When AcPd2In in Pnma is calculated with DFT-r2SCAN, the ρ is 9.84 g/cm^3, the E_coh per atom is 4.35 eV atom⁻¹ and the N(EF) is 0.507 per eV per atom.
When La2NdAl6 in #191 is calculated with DFT-r2SCAN, the ρ is 4.28 g/cm^3, the formation energy with respect to competing phases is 34 meV per atom and the N(EF) is 0.49 per eV per atom.